Simulation summary

## a-InGaZnO4 (low density, 4.75 g/cc), O atom (bonded to 1 In and 3 Zn; 3.36 Å from the defect) at an O vacancy (charge 0; the missing O was bonded to 2 In, 1 Ga and 1 Zn; nearest metals Zn at 1.8 Å, Ga at 1.9 Å, In at 2.6 Å, In at 2.6 Å and Ga at 3.3 Å)
DFT (r2SCAN) results
remark: such values missed their lab check; a learned potential made the glass
¹⁷O NMR quadrupolar coupling parameter C_Q: -2.10 MHz
quadrupolar asymmetry parameter ηQ: 0.04

## gas-phase reaction B(NH2)2(NMe2) → B(NH2)(NMe2) + NH2
r²SCAN-D4//PBE0-D3(BJ) results
remark: not checked against measurements
bond dissociation enthalpy (BDE) at 298 K: 481.8 kJ mol⁻¹

## corundum (aluminum oxide), interstitial Au atom
DD-RSH-CAM results
remark: a lower state may be missing; the carriers may be the host's own; a charge may not be stable; a further charge may be stable; the guest may have taken a host atom's site; this method missed its lab check
highest thermodynamically stable charge state: 5 e

## copper cluster (n = 4) on a bare RuAl(110) substrate, lowest in energy among the heaped or upright isomers
DFT-PBEsol results
closest Cu···Cu contact within the cluster: 2.36 Å
d_min to surface Ru: 2.45 Å
net Bader charge of the cluster: -0.54 e
Hirshfeld-partitioned net spin moment on the supported cluster: 0.0 μ_B
E_adh, frozen free-cluster reference (positive = bound): 7.95 eV

## hexagonal lanthana (P-3m1), complex of a vacant O site and a vacant O site, charge -2, spin 1, on the O site with 6 La at a mean 2.73 Å and the O site with 4 La at a mean 2.39 Å, about Cs symmetry, nucleus: La with 7 O at 2.35 to 2.80 Å, 5.36 Å from the atom with the most spin, mean of 2 alike
DD-PBE0 on HSE06 geometries results
remark: hardly checked against measurements for such a metal; the orbital term is left out, and may be large; the isotropic part lacks core polarization
isotropic hyperfine constant a_iso of ¹³⁹La: -7.62 MHz
anisotropic ¹³⁹La hyperfine coupling constant b (A∥ = a + 2b): 0.75 MHz

## wurtzite beryllium oxide (P6_3mc), H-on-O substitution, defects of charge +1, no scattering by free electrons or holes, mean over crystal directions
PBEsol (partly with r²SCAN force constants) + T-matrix and Boltzmann transport results
remark: the same calculation in r2SCAN missed its lab check on dopants that give free carriers; the defect's scattering is probably a little low
κ_lat(300 K) at a defect concentration of 1×10¹⁷ cm⁻³: 371 W/(m·K)
phonon thermal conductivity at 300 K and a defect density of 1 × 10¹⁸ cm⁻³: 367 W/(m·K)
lattice thermal conductivity κl (300 K, 1e19 defects/cm³): 336 W/(m·K)
kph (300 K, defect conc. 1e20 cm⁻³): 205 W/(m·K)
kL (300 K, defect conc. 1e21 cm⁻³): 77.1 W/(m·K)

## ionizing collision of an electron with a free CuBr molecule yielding Cu + Br⁺ + 2e
PBE0-D3(BJ)//ωB97X-D3(BJ) results
remark: not checked against measurements; includes a large, rough spin-orbit shift
0 K thermochemical threshold energy: 14.95 eV

## wurtzite GaN co-doped with Mg (8.33% of cation sites) and Zr (8.33% of cation sites), 0 GPa, one Ga40Mg4Zr4N48 quasirandom supercell, spatially uniform +P to −P switching through P6_3/mmc
HSE06 on r²SCAN+rVV10 geometries results
remark: not checked against measurements
polarization reversal barrier: 340.9 meV per formula unit

## methylated amorphous SiO2 (a model of SiOCH), with 2.8 Si-CH3 and 1.4 OH per nm², reaction Ru(acac)2(CO)2 → Ru(acac)2(CO)* + CO (Ru(acac)2(CO)2 = bis(acetylacetonato)dicarbonylruthenium) at a full inhibitor layer of (dimethylamino)trimethylsilane (bound by SiMe3(NMe2) + H* → SiC3H9* + C2H7N; 0.7 per nm²), 1.45 nm² cell
r²SCAN+rVV10 results
remark: one patch of a glass that a learned potential made; the slab may have a lower form
dTS(Ru–O), reacting atoms: 3.74 Å
dTS(Ru–C), reacting atoms: 3.39 Å

## wurtzite Al0.75Sc0.25N with Ga on 8.33% of the cation sites, stress-free, one quasi-random Al32Sc12Ga4N48 cell
r²SCAN+rVV10 results
mass density: 3.601 g/cc
effective IR-active phonon frequency for E ⊥ c: 617 cm^-1
effective polar-mode frequency along the c-axis: 516 cm^-1

## In-Ga-O in the amorphous phase (In:Ga at. ratio 3:1), O atom (neighbours Ga at 1.88 Å (which has 4 O), In at 2.16 Å (6 O), In at 2.25 Å (5 O), In at 2.25 Å (6 O)), defect-free quenched configuration #3, spectral broadening 1 eV, measured ZnO peak used as the energy calibration standard
LAK with a full core hole on r²SCAN geometries results
remark: such values missed their lab check; a learned potential made the glass
leading-edge position of the O K-edge XAS at σ_abs = 0.25 Mb: 532.14 eV
intensity-weighted mean energy of the O K-edge absorption (528–548 eV): 538.63 eV
O K-edge XAS peak position (1st of 3 peaks): 535.9 eV
O K-edge absorption peak energy (2nd of 3 peaks): 538.5 eV
photon energy at the 3rd of 3 O K-edge absorption maxima: 547.1 eV

## interstitial nitrogen impurity just beneath the (110) face of tantalum, N coverage of 1.6 atoms/nm², most favorable site 2.15 to 4.3 Å beneath the surface
r²SCAN+rVV10 on rescaled rev-vdW-DF2 geometries results
remark: the same calculation in rev-vdW-DF2 missed its lab check on pure metals
E_abs(N) vs. NH3(g) − 3/2 H2(g) (exothermic if < 0): -2.02 eV
E − E(N on surface): 0.31 eV